Calculated properties

- baddeleyite-type HfO₂, Hf self-interstitial (Hfᵢ), spin magnetic moments of 0 and 1 μB in charge states +4 and +3, respectively: DFT-r2SCAN (remark: the host also self-traps holes; such values missed their lab check) emission width at 0 K (hole capture at charge +3) 0.47 eV